| Crystal | Space group | Theory | Result |
|---|---|---|---|
| LiSr2Ag | Fm-3m, cubic | r2SCAN meta-GGA | theoretical density 3.69 g cm⁻³; energy relative to competing phases 64 meV per atom; cohesive energy per atom 2.09 eV/atom; DOS(EF) 0.99 per eV per atom |
| tetragonal SrCuO2 | - | r2SCAN+rVV10 | formation energy from the elements -1.99 eV/atom |